BaLa3Pd in Pm-3m by r²SCAN -> density of electronic states g(E) within roughly 0.2 eV on either side of the Fermi level 2.253 states/eV per atom
MoWN$_2$ in No. 187, on the lattice of ZrWN2 by optB88-vdW -> density of electronic states g(E) within roughly 0.2 eV on either side of the Fermi level 0.802 states/eV per atom, ⟨v$_F$⟩ 4.035 10⁵ m/s
Sc2SbTe in P-6m2 by rSCAN -> density of electronic states g(E) within roughly 0.2 eV on either side of the Fermi level 0.461 states/eV per atom, ⟨v$_F$⟩ 4.494 10⁵ m/s
Nb$_2$WMo in No. 225 by PBEsol -> density of electronic states g(E) within roughly 0.2 eV on either side of the Fermi level 0.574 states/eV per atom, ⟨v$_F$⟩ 8.308 10⁵ m/s, isotropic shear modulus μ (Hill approximation) 89.74 GPa, E$_{Hill}$ 239.6 GPa, C$_{11}$ 405.8 GPa, C$_{12}$ 160.2 GPa
NiAg$_8$ in No. 139 by WC -> density of electronic states g(E) within roughly 0.2 eV on either side of the Fermi level 0.338 states/eV per atom
LaAuSi$_2$ in No. 166 by r²SCAN -> density of electronic states g(E) within roughly 0.2 eV on either side of the Fermi level 0.165 states/eV per atom, ⟨v$_F$⟩ 4.957 10⁵ m/s, orientationally averaged unscreened plasma frequency 2.258 eV, in-plane Drude plasma frequency 2.381 eV, Drude ħω_p (c-axis component) 1.990 eV, orientation-averaged ρλ product 54.06 10⁻¹⁶ Ω m²
ScNi$_2$Ge$_2$ in No. 139 by LDA (VWN) -> density of electronic states g(E) within roughly 0.2 eV on either side of the Fermi level 0.770 states/eV per atom
SrLaPd$_2$Sb$_2$ in No. 164 by r2SCAN+rVV10 -> density of electronic states g(E) within roughly 0.2 eV on either side of the Fermi level 0.293 states/eV per atom
Hf$_2$CrN$_3$ in No. 71, +1.5% biaxial strain in the (001) plane, other dimensions held by HSE06 -> density of electronic states g(E) within roughly 0.2 eV on either side of the Fermi level 0.177 states/eV per atom, spin polarization ratio near the Fermi energy -8.60 %, largest single-site spin moment (m$_{max}$) 3.075 μB, strain-induced change in total energy 8.932 meV per atom, mean biaxial stress (tension positive) 6.913 GPa
Sr$_2$Au$_2$ZnSi$_5$ in No. 38, -0.5% uniaxial strain along [100] by HSE06 -> density of electronic states g(E) within roughly 0.2 eV on either side of the Fermi level 0.323 states/eV per atom
Mg$_5$GaSn in No. 123 by OFR2 -> density of electronic states g(E) within roughly 0.2 eV on either side of the Fermi level 0.279 states/eV per atom
Ni2Cu2Al in I4/mmm by OFR2 -> density of electronic states g(E) within roughly 0.2 eV on either side of the Fermi level 0.431 states/eV per atom
Heusler MnCo2Si in Fm-3m by HSE06 -> density of electronic states g(E) within roughly 0.2 eV on either side of the Fermi level 0.227 states/eV per atom, spin polarization ratio near the Fermi energy 53.11 %, largest single-site spin moment (m$_{max}$) 3.475 μB; vs observed: ordered moment 3.6 μB (L21, for Mn)
In3AsS2 in Immm by HSE06 -> density of electronic states g(E) within roughly 0.2 eV on either side of the Fermi level 0.209 states/eV per atom, isotropic shear modulus μ (Hill approximation) 32.12 GPa, E$_{Hill}$ 82.70 GPa, Poisson's ratio ν$_H$ in the Hill approximation 0.287, longitudinal acoustic velocity (polycrystalline average) 4.251 km s⁻¹, v$_t$ (polycrystal) 2.323 km s⁻¹
Pb$_5$Ge$_2$Si$_3$ in No. 44, on the lattice of Sn5Ge2Si3 by LDA -> density of electronic states g(E) within roughly 0.2 eV on either side of the Fermi level 0.170 states/eV per atom
Ti$_5$GaAl$_4$ in No. 123 by HSE06 -> density of electronic states g(E) within roughly 0.2 eV on either side of the Fermi level 0.569 states/eV per atom
LaScCuSi$_2$ in No. 119 by r²SCAN -> density of electronic states g(E) within roughly 0.2 eV on either side of the Fermi level 0.495 states/eV per atom, orientationally averaged unscreened plasma frequency 2.822 eV, in-plane Drude plasma frequency 2.278 eV, Drude ħω_p (c-axis component) 3.676 eV, orientation-averaged ρλ product 22.42 10⁻¹⁶ Ω m², ab-plane ρ × λ 32.12 10⁻¹⁶ Ω m²
MgSn$_2$Sb$_2$ in No. 36 by vdW-DF3-opt2 -> density of electronic states g(E) within roughly 0.2 eV on either side of the Fermi level 0.225 states/eV per atom
PtAuBi$_3$ in No. 11 by HSE06 -> density of electronic states g(E) within roughly 0.2 eV on either side of the Fermi level 0.347 states/eV per atom
LaYInCd in F-43m by SCAN+rVV10 -> density of electronic states g(E) within roughly 0.2 eV on either side of the Fermi level 0.808 states/eV per atom, ⟨v$_F$⟩ 3.257 10⁵ m/s
InGaPSb in No. 31, on the lattice of InGaAsSb by PBEsol -> density of electronic states g(E) within roughly 0.2 eV on either side of the Fermi level 0.035 states/eV per atom
HfPdGa in No. 187 by r2SCAN+SOC -> density of electronic states g(E) within roughly 0.2 eV on either side of the Fermi level 0.671 states/eV per atom
Pt$_3$Ag$_2$Cu in No. 164 by r2SCAN+SOC -> density of electronic states g(E) within roughly 0.2 eV on either side of the Fermi level 0.408 states/eV per atom
CoAu2In2 in P3m1 by r²SCAN -> density of electronic states g(E) within roughly 0.2 eV on either side of the Fermi level 0.387 states/eV per atom, spin polarization ratio near the Fermi energy -17.63 %, largest single-site spin moment (m$_{max}$) 1.696 μB